Simulation summary

interstitial C at the (112)[1-10] symmetric tilt grain boundary in C11b WSi2, most stable site, one solute atom per 0.82 nm² by r²SCAN → shortest C–W interatomic distance involving the solute 2.10 Å, shortest C–Si interatomic distance involving the solute 2.31 Å, C solute Voronoi volume 10.9 Å3